Calculations on a film of Pm-3m TmAu(110) on P-6m2 InSe(0001) with r²SCAN+rVV10 yield a minimum atom–atom distance between film and substrate of 2.66 Å and a dipole potential step across the interface of -1.91 eV.
With r²SCAN+rVV10 with HSE06 band edges, we obtain for the Fm-3m Co2MnSn(110)/F-43m InAs(110) interface (remark: this method failed a lab check: a barrier's change between two metals on one substrate) a Schottky barrier Φ_n of -0.64 eV and a Schottky barrier Φ_p of 0.93 eV.